Computed values

compound	case	functional	remark	shift of the vacuum level by the adsorbate (relative to the adsorbate-free surface) [eV]
amorphous SiO2 with 4.1 OH groups/nm²	adsorbed product of the step O-H* + O-GaMe2* → (O)2GaMe* + CH4 (earlier: GaMe3 binds at O-H and loses Me as CH4), coverage 0.69 × 10¹⁴ cm⁻²	r2SCAN on r2SCAN+rVV10 geometries	one small patch, and a learned potential made the glass; the surface is metastable, as it has a lower form; the product may have lower forms	-0.38